We ran harmonic transition-state theory on rev-vdW-DF2 on the reaction CH3C(C)CCH* → CH3CC* + CHC* on Ru(0001) (remark: this method missed its lab check on barriers) and found that its decadic logarithm of the forward rate coefficient in s⁻¹ at 200 °C is 0.7, its decadic logarithm of the forward rate coefficient in s⁻¹ at 300 °C is 2.9, its decadic logarithm of the forward rate coefficient in s⁻¹ at 400 °C is 4.5 and its base-10 logarithm of the per-site reverse rate constant in s⁻¹ at 300 °C and unit coverages is 2.2.
When a rutile TiO2/SnO2 (110) superlattice (1 and 1 cation planes in turn, stress-free, space group Pm, the ideal rutile cell's axes a ≤ b, single domain at 0 K and fixed strain) is calculated with LDA (remark: the same calculation in r2SCAN+rVV10 missed its lab check; the cell is polar, so this may be a frozen ferroelectric's response; undoped rutile TiO2 comes out much too soft), the out-of-plane ε_r between E = ±1 MV/cm is 23.7, the change in cross-plane polarization from 0 to 1 MV/cm is 2.01 μC/cm² and the energy storage density at 1 MV/cm perpendicular to the layers is 1.01 J/cm³.
When a Zn atom (bonded to 5 O; to 4 O without the defect; 3.19 Å from the defect) at an O vacancy holding two H (charge 0; as two H on metals; the missing O was bonded to 1 In, 1 Ga and 1 Zn; nearest metals Zn at 2.6 Å, In at 2.6 Å, Ga at 2.7 Å, Zn at 2.9 Å and Zn at 3.2 Å) in amorphous InGaZnO4 of low density (5.53 g/cm³) is calculated with HSE06 on r2SCAN geometries (remark: such values missed their lab check; a learned potential made the glass), the C_Q (e²qQ/h) of ⁶⁷Zn is 13.0 MHz.
We ran RPBE on rescaled rev-vdW-DF2 geometries on substitutional Sn at a site 2.2 Å below the Ir(111) surface (remark: the same calculation in rev-vdW-DF2 missed its lab check on pure metals) and found that its energy change on replacing one iridium atom with tin (source: solid α-tin, sink: solid iridium) is 0.54 eV and its segregation energy ΔE_seg referenced to a like site 4.4 Å beneath the surface (negative values favour this site) is -0.30 eV.
When the etch step (*O)3SiF + Cl(g) → (*O)2SiClF + *O• (Cl• breaking the Si-O back bond, from the Si side) on α-cristobalite SiO2(101) slab terminated with F at an areal density of 4.9 nm⁻² (cell area 1.63 nm²) is calculated with r2SCAN+rVV10 (remark: this method missed its lab check on barriers; a lower path may exist; semilocal DFT tends to lower or remove radicals' barriers; without the halogen atom's spin-orbit coupling), the relative TS energy (separated reactants = 0) is 1.17 eV.
When wurtzite-type Al0.67Sc0.33N containing Ti at 6.25% of cation sites and charge-balancing cation vacancies at 2.08% of cation sites (zero stress, one Al28Sc16Ti3N48 special quasirandom structure (SQS), single-domain) is calculated with LDA (remark: not checked against measurements), the piezoelectric coefficient e33 is 3.77 C/m², the piezoelectric coefficient e31 is -0.88 C/m², the piezoelectric coefficient e15 is -0.14 C/m² and the effective piezoelectric stress coefficient e31,f of a clamped film is -4.64 C/m².
We ran r2SCAN ΔSCF on r2SCAN+rVV10 geometries on an O atom (bonded to H and C, and to Ti of the surface) of intact adsorbed hexafluoroacetylacetone (enol) on bare, unpassivated (001) surface of the C54 polymorph of TiSi2 (adsorption density 0.64 nm⁻²) (remark: its lab check passed, but had no case like this; the thin slab distorts; the surface is metastable, as it has a lower form) and found that its O 1s binding energy (referenced to the Fermi level, calibrated to one measured line) is 534.25 eV.
When the reaction AlH3Cl* + MoO2Cl* → MoHO2Cl* + AlH2Cl* on Mo(110) is calculated with harmonic transition-state theory on optB88-vdW//rev-vdW-DF2 (remark: the same calculation in rev-vdW-DF2 missed its lab check on barriers; a bond is so stretched that an adsorbate may be little more than its pieces; the barrier may be far too high, as the path may not begin at the reactant's lowest pose; the path may not begin at the reactant's pose; only an estimate, as no saddle converged), the log10 of the forward rate constant in site⁻¹ s⁻¹ at 200 °C and unit coverages is 0.7, the log10 of the forward rate constant in site⁻¹ s⁻¹ at 300 °C and unit coverages is 2.8 and the log10 of the forward rate constant in site⁻¹ s⁻¹ at 400 °C and unit coverages is 4.3.
When the reaction ZnH(SH)(g) → Zn(SH)(g) + H(g) is calculated with PBE0-D3(BJ)//ωB97X-D3(BJ) (remark: not checked against measurements), the energy required to break the bond at T = 0 K is 3.19 eV.
When Sc-substituted perovskite SrHfO3 (1 Sc_Hf + 1 H_i per 8 f.u.) (minimum-energy configuration among those sampled, fully optimized, P1 symmetry, a ≤ b ≤ c in pseudocubic notation) is calculated with LDA (remark: not checked against measurements), the lattice parameter a is 4.027 Å, the lattice parameter b is 4.045 Å, the c is 4.045 Å, the V/f.u. is 65.88 Å^3, the mean angle subtended at a shared anion by adjacent octahedral cations is 155.1 ° and the greatest deviation of any interaxial angle from 90° is 0.7 °.
We ran RPBE//rev-vdW-DF2 on *MoF5 + *SiCl3 → *MoF4 + *SiCl3F on Si-terminated Mo3Si(110) (remark: further bonds break past the saddle) and found that its activation energy relative to the separately adsorbed reactants is 0.90 eV.
When the v(O)–N(O) pair in theta-Al2O3 (ground-state structure at each charge state q) is calculated with HSE06 (remark: not checked against measurements), the P_min (q = -1, E_F at VBM), lowest principal value of the elastic dipole tensor P_ij (P > 0 for expansion) is -2.2 eV, the middle principal elastic dipole moment at charge -1, Fermi level at VBM (sign convention: positive expands the crystal) is 1.9 eV and the largest eigenvalue of the defect force-dipole tensor at charge -1, with the Fermi level at the valence band edge (positive when the defect expands the lattice) is 5.2 eV.
We ran transition-state theory on ωB97M-V//r2SCAN+rVV10 with a CCSD(T) cluster correction on the reaction SiCl2(g) + H* → SiHCl2* (insertion in a surface bond) at a surface Si atom on H-terminated 4H-SiC(11-20) (1.07 nm² supercell) (remark: not checked against measurements) and found that its log10(rate/s⁻¹) per free site from the gas at 1 Torr, 1100 °C is -0.4, its log10(rate/s⁻¹) per free site from the gas at 1 Torr, 1350 °C is 0.0, its log10(rate/s⁻¹) per free site from the gas at 1 Torr, 1600 °C is 0.3, its common logarithm of the rate constant in s⁻¹ for the adsorbed reactant to cross the barrier at 1100 °C is 8.8 and its common logarithm of the rate constant in s⁻¹ for the adsorbed reactant to cross the barrier at 1350 °C is 9.3.
We ran HSE06 on r2SCAN geometries on an O atom (bonded to 3 In and 1 Ga; 3.87 Å from the defect) at interstitial H (charge -1; as a hydroxyl; nearest metals In at 2.5 Å, In at 2.7 Å, In at 2.7 Å, In at 2.7 Å and In at 2.8 Å) in a-In-Ga-O (cation ratio In:Ga = 3:1) (remark: such values missed their lab check; a learned potential made the glass; it may ionize in a larger cell; metals trap two of the electrons, and in HSE06 such forms are almost never as stable as charge +1) and found that its ¹⁷O quadrupole coupling C_Q (eQV_zz/h) is -1.71 MHz.
We ran PBEsol on Si randomly substituted for Al in Al in Fm-3m (c = 5.8/100 per lattice site) and found that its root-mean-square displacement of atoms from their ideal lattice positions is 0.03 Å and its largest principal strain against the perfect crystal at equal volume (in any cell, uncertain by up to 2 points) is 1.2 %.
We ran r2SCAN + one-dimensional multiphonon theory with HSE06 coupling on Pt on Ga's site in CuAu-I ordered InGaAs2 in P-4m2 (net spin 1 μB at charge 0 and 0 μB at charge -1) (remark: one charge would lose its carrier to a band; from an extrapolated curve; other routes probably dominate; such values missed their lab check badly, and real capture can be far faster) and found that its hole capture cross section by direct multiphonon emission at 300 K for the defect in charge state -1 is 1.6e-15 cm².